Calculated properties

With rev-vdW-DF2, we obtain for the reaction Ir(acac)* + O* → Ir* + CH3C(O)2CHC(CH3)O* on Ir(111) (acac: acetylacetonate) (remark: this method missed its lab check; the saddle is only one stage's, and another may be higher; DFT didn't follow the whole path) an activation energy relative to the separately adsorbed reactants of 1.66 eV. Calculations on CH₂C(O)CHC(C)O* + O* -> CHC(O)CHC(C)O* + OH* on Rh (211) with RPBE//rev-vdW-DF2 yield an activation energy relative to the separately adsorbed reactants of 2.00 eV.